| Crystal | Symmetry | Case | Method | Remark | Result |
|---|---|---|---|---|---|
| (0001) face of 4H-SiC with a single OH on every outermost silicon | - | reaction O-H* + MoOCl4 → O-MoOCl3* + HCl, 0.98 nm² cell | rev-vdW-DF2//r²SCAN+rVV10 | r2SCAN+rVV10 missed its lab check on barriers; a higher saddle may lie on the way; an electron probably moves on adsorption; on the hexagonally stacked one of this polytype's two terraces | activation barrier from the adsorbed state 1.19 eV |
| adsorbed TiCl on the Si termination of C49-TiSi2(021) (indexed with a < c < b) | - | - | rev-vdW-DF2 | this method missed its lab check | reaction energy of formation from solid titanium, gaseous HCl and gaseous H2 -2.64 eV |
| gas-phase electron-impact dissociative ionization GaFI2 + e⁻ → F⁺ + GaI2 + 2e⁻ | - | - | CCSD(T)//ωB97X-D3(BJ) | not checked against measurements | 0 K thermochemical threshold energy 22.46 eV |
| molybdenite (MoS2) | P63/mmc | substitutional Y on the Mo site | G₀W₀@r²SCAN + r²SCAN+rVV10 relaxation energies | less sure for a partly filled d or f shell; the carriers may be the host's own; a doubtful quasiparticle; not converged with the cell's size; not checked against measurements | (0/−) defect level above the top of the valence band 0.17 eV |
| gaseous Zn(OEt) | - | name: ethoxozinc | PBE0-D3(BJ)//ωB97X-D3(BJ) | not checked against measurements | ionisation energy (vertical) 8.30 eV; vertical first electron affinity 1.35 eV; adiabatic electron affinity (AEA) 1.62 eV; vertical detachment energy of the anion 1.81 eV |
| a-SiO2 with an OH site density of 4.1 sites/nm² | - | bis(ethylbenzene)molybdenum adsorbed on a full inhibitor layer of trimethoxy(propyl)silane (bound by Si(nPr)(OMe)3 + H* → SiC5H13O2* + CH4O; 2.8 per nm²), 1.45 nm² cell, gas at 10 Pa | transition-state theory on r²SCAN+rVV10 | not checked against measurements; one patch of a glass that a learned potential made; the slab has a lower form; with estimated vibrations | log10 θeq of the intact molecule at 250 °C, neglecting reactions -8.5 |
| gas-phase ligand exchange AlCl3 + Al(N(CH3)2)3 → Al(N(CH3)2)Cl2 + Al(N(CH3)2)2Cl | - | - | ωB97M-V//ωB97X-D3(BJ) | not checked against measurements | heat of reaction ΔH at 298 K -30.4 kJ/mol; ΔG_rxn (100 °C, 1 bar) -38.0 kJ/mol; ΔG_rxn (200 °C, 1 bar) -40.0 kJ/mol; ΔG_rxn (300 °C, 1 bar) -42.0 kJ/mol; ΔG_rxn (400 °C, 1 bar) -44.0 kJ/mol |
| a free-standing (001) film of 4 cation layers cut from tetragonal (P42/nmc) HfO2 | - | indexed on a 3.6 × 3.6 × 5.2 Å cell, with 2 H2O taken up on each face per 25 Å² cell | LDA on r²SCAN+rVV10 geometries | not checked against measurements; the film left that phase as it relaxed, and what it became depends on the search | slab energy in excess of the bulk crystal and free H2O at 0 K, divided by the total area of both surfaces -0.626 J m⁻²; relative energy (references: bulk monoclinic P21/c and free H2O, 0 K) -133.8 meV per cation |